DFT results

clean Si(001)-2×1 with rebonded SB steps, reaction GeCl2(g) → GeCl2* (addition to dangling bonds; the Ge atom bridges the two sites) at the two atoms of the upper terrace's last dimer (bare Si and bare Si), 4.73 nm² cell / rev-vdW-DF2//r2SCAN+rVV10 (remark: r2SCAN+rVV10 missed its lab check on barriers; a lower path may exist; a structure isn't fully relaxed; other bonds change too; the steps were kept buckled, though a level form with spins is lower in some methods) / E_act, measured from the start of the reaction coordinate: 0.72 eV
surface product of Ru(tmm)(CO)3 + O-H* → O-Ru(CO)3(tmm·H)* on a-Al2O3 with 7.2 OH sites per square nanometer, reaction Ru(CO)3(tmm·H)* + H2 → RuH(CO)3* + tmm·H2, 1.11 nm² surface unit cell / ωB97M-V//r2SCAN+rVV10 (remark: not checked against measurements; one patch of a glass that a learned potential made; the precursor's own reaction is doubtful; the slab has a lower form) / activation energy from the adsorbed state: 1.66 eV / transition-state energy relative to the separated reactants: 1.53 eV / reaction energy with the products still adsorbed, referenced to the separated reactants: -0.59 eV / reaction energy from the separated reactants to the separated products: 1.09 eV / energy of the separated products relative to the separated reactants, with surface annealing: -0.61 eV / E_des of the gaseous product: 1.68 eV
silanol-terminated SiO2(101) in the α-cristobalite structure, αOH = 4.9 OH/nm² (single silanols only), reaction O-WF5* + AlEt3 → O-WEtF4* + AlEt2F (ligand swap with a co-reactant; following O-H* + WF6 → O-WF5* + HF; the grafted W is bonded to one O of the surface), surface cell area 1.63 nm² / rev-vdW-DF2//r2SCAN+rVV10 (remark: not checked against measurements; the saddle covers only part of the step) / activation barrier relative to the adsorbed state: 0.50 eV / transition-state energy relative to the separated reactants: -0.59 eV / barrier for the back reaction of the adsorbed products: 1.20 eV / overall reaction barrier, maximum energy rise from any state to a subsequent state, including product desorption: 1.33 eV
a-TiO2 (4.1 OH/nm²), reaction OH* + EtOH → OEt* + H2O (EtOH = ethanol), 1.46 nm² surface unit cell / HSE06-D3(BJ)//r2SCAN+rVV10 (remark: r2SCAN+rVV10 missed its lab check on barriers; a lower path may exist; one patch of a glass that a learned potential made; the saddle may be that of another motion) / activation energy from the adsorbed state: 0.65 eV / transition-state energy relative to the separated reactants: -0.53 eV
amorphous Si3N4 with F and NH surface densities of 4.3 and 4.3 nm⁻², respectively, etch step (*N)2SiF2 + COF2(g) → (*N)SiF3 + *N(COF) (COF2 breaking the Si-N back bond; once the site has reacted with 1 HF), fourfold-coordinated Si, initially 1.58/1.58 Å from its F neighbors and 1.72/1.74 Å from its N neighbors, 1.72 Å bond dissociates, 1.16 nm² simulation cell / rev-vdW-DF2//r2SCAN+rVV10 (remark: r2SCAN+rVV10 missed its lab check on barriers; its edge-sharing tetrahedra may be unusually reactive; one patch of a glass that a learned potential made; one site of one small amorphous model; the surface is metastable, as it has a lower form) / activation barrier relative to the adsorbed reactants: 0.85 eV / transition-state energy relative to the separated reactants: 0.47 eV / energy barrier for the reverse reaction: 1.59 eV / effective activation energy Ea,eff (greatest rise from any state to any later state): 0.85 eV
bare W(110) surface, reaction Ru(EtCp)(NC4H4) → Ru(EtCp)* + NC4H4* (Ru(EtCp)(NC4H4) = (ethylcyclopentadienyl)(pyrrolyl)ruthenium), 1.13 nm² surface unit cell / r2SCAN+rVV10 (remark: this method missed its lab check on barriers; a higher saddle may lie on the way; crowded by its periodic images; the adsorbed molecule has a nearly broken bond) / activation energy from the adsorbed state: 1.37 eV
otherwise clean GaAs(001)-c(4×4)α, reaction AsH3(g) + CH3* → AsH2* + CH4(g) (exchange with a surface group; the molecule's H atom bonds to the surface group's C atom, and the rest of the molecule stays on the surface) at a surface Ga atom, a neighbouring As bears H, the dimer is the middle one of its block, 1.28 nm² cell / rev-vdW-DF2//r2SCAN+rVV10 (remark: not checked against measurements) / activation barrier relative to the adsorbed state: 1.33 eV / transition-state energy relative to the separated reactants: 0.90 eV / barrier for the back reaction of the adsorbed products: 1.16 eV
fluorinated (-111) facet of m-HfO2 carrying 18.3 F per square nanometre, ligand transfer F* + AlCl(CH3)2 → CH3* + AlFCl(CH3), which hands CH3 to a top Hf atom (originally bonded to 5 F and 3 O; already with 1 CH3 in place of as many F), surface unit cell of 1.31 nm² / RPBE//r2SCAN+rVV10 (remark: r2SCAN+rVV10 missed its lab check on barriers; a higher saddle may lie on the way; a lower path may exist; a surface atom is also pulled from its site; the barrier may be largely the molecule's release from another site; the starting surface has a lower form; the surface is metastable, as it has a lower form; this method's largest rise lies between other states) / activation barrier relative to the adsorbed state: 0.10 eV / transition-state energy relative to the separated reactants: 0.07 eV / ETS − E_products(ads): 1.08 eV
TiN (100), bare, reaction triazole → C2H3N3* (with its ring open; triazole = 1,2,4-triazole), 1.16 nm² surface unit cell / rev-vdW-DF2//r2SCAN+rVV10 (remark: r2SCAN+rVV10 missed its lab check on barriers) / activation energy from the adsorbed state: 1.26 eV / transition-state energy relative to the separated reactants: 0.23 eV
clean Si(001)-2x1, reaction Si2H6(g) → Si2H5* + H* (dissociative adsorption) at neighbouring atoms of two dimers in one row (bare Ge and bare Ge), surface cell area 2.36 nm² / HSE06-D3(BJ)//r2SCAN+rVV10 (remark: r2SCAN+rVV10 missed its lab check on barriers; a state with two lone dangling bonds may have a lower, spin-polarized form) / activation barrier relative to the adsorbed state: 0.64 eV / transition-state energy relative to the separated reactants: -0.17 eV / activation energy for the back reaction: 1.74 eV / ΔE‡_overall, largest rise from any state to a subsequent one: 0.64 eV
hydroxylated m-ZrO2(-111) with 4.5 bridging OH/nm², reaction BuSH → SBu* + H* (by S-H scission; BuSH = butanethiol), 1.33 nm² surface unit cell / HSE06-D3(BJ)//r2SCAN+rVV10 (remark: r2SCAN+rVV10 missed its lab check on barriers; includes a rearrangement of the surface) / activation energy from the adsorbed state: 0.19 eV
bare Cu(111) surface, reaction HfCp2Cl2 → Hf(C5H5)2Cl* + Cl* (HfCp2Cl2 = dichlorobis(cyclopentadienyl)hafnium), 0.88 nm² surface unit cell / r2SCAN+rVV10 (remark: this method missed its lab check on barriers) / activation energy from the adsorbed state: 0.29 eV / transition-state energy relative to the separated reactants: -0.71 eV
bare Ru(0001) surface, reaction APTES → C9H22NO3Si* + H* (by C-H scission; APTES = (3-aminopropyl)triethoxysilane), 1.01 nm² surface unit cell / RPBE//r2SCAN+rVV10 (remark: r2SCAN+rVV10 missed its lab check on barriers; crowded by its periodic images) / activation energy from the adsorbed state: 0.69 eV / transition-state energy relative to the separated reactants: 1.34 eV
H-passivated 4H-SiC(000-1) surface with bilayer steps, reaction SiH3(g) + H* → SiH4(g) (abstraction by a radical) at a surface Si atom at a step's edge, surface cell area 2.62 nm² / HSE06-D3(BJ)//r2SCAN+rVV10 (remark: r2SCAN+rVV10 missed its lab check on barriers; a barrierless path may exist) / activation barrier relative to the adsorbed state: 0.18 eV / transition-state energy relative to the separated reactants: -0.17 eV / barrier for the back reaction of the adsorbed products: 0.19 eV / overall reaction barrier, maximum energy rise from any state to a subsequent state, including product desorption: 0.30 eV
GaN(10-10) with full NH2 coverage of the surface Ga sites and full H coverage of the surface N sites (one per site), reaction N-H* + Hf(NMe2)4 → N-Hf(NMe2)3* + HNMe2 (first ligand exchange), surface cell area 0.99 nm² / r2SCAN+rVV10 (remark: this method missed its lab check on barriers) / activation barrier relative to the adsorbed state: 0.64 eV / transition-state energy relative to the separated reactants: -0.56 eV / barrier for the back reaction of the adsorbed products: 0.55 eV / overall reaction barrier, maximum energy rise from any state to a subsequent state, including product desorption: 0.64 eV
amorphous WO3, OH coverage 4.1 nm⁻² (native WOx model), reaction [C4H12NSi]H* + Hf(NMe2)4 → [C4H12NSi]Hf(NMe2)3* + HNMe2 (Hf(NMe2)4 = tetrakis(dimethylamido)hafnium) at a full inhibitor layer of bis(dimethylamino)dimethylsilane (bound by SiMe2(NMe2)2 + 2 H* → SiC4H13N* + C2H7N; 2.0 per nm²), 1.46 nm² surface unit cell / rev-vdW-DF2//r2SCAN+rVV10 (remark: not checked against measurements; a structure isn't fully relaxed; from a constrained structure, not a true saddle; one patch of a glass that a learned potential made; the reference layer relaxed to a lower form) / activation energy from the adsorbed state: 1.35 eV
NH2/OH/NH-terminated a-Si2N2O (1.7, 3.4 and 3.4 groups/nm², respectively), etch step (*NH)(*O)SiF2 + HF(g) + HF(g) → (*O)SiF3···*NH2 + HF(g) (HF adding across the Si-N back bond, with a second HF as the proton's relay; once the site has reacted with 1 HF), Si center with initial d(Si–F) = 1.58, 1.60 Å, d(Si–O) = 1.62 Å and d(Si–N) = 1.68 Å, cell area 1.18 nm² / HSE06-D3(BJ)//r2SCAN+rVV10 (remark: r2SCAN+rVV10 missed its lab check on barriers; a higher saddle may lie on the way; its edge-sharing tetrahedra may be unusually reactive; one patch of a glass that a learned potential made; one site of one small amorphous model; the surface is metastable, as it has a lower form) / activation barrier relative to the adsorbed reactants: 0.93 eV / transition-state energy relative to the separated reactants: -0.25 eV / transition-state energy relative to the adsorbed products: 0.61 eV / effective barrier (largest energy rise from an earlier to a later state along the pathway, including desorption): 0.93 eV
β-phase ZrF4(100), ligand transfer F* + SiHCl(CH3)2 → Cl* + SiHF(CH3)2, which hands Cl to a top Zr atom (originally bonded to 6 F), surface unit cell of 1.54 nm² / HSE06-D3(BJ)//r2SCAN+rVV10 (remark: r2SCAN+rVV10 missed its lab check on barriers) / activation barrier relative to the adsorbed state: 0.88 eV / transition-state energy relative to the separated reactants: -0.02 eV / ETS − E_products(ads): 0.91 eV / overall activation energy with desorption included, taken as the largest climb from any state to a later one: 0.88 eV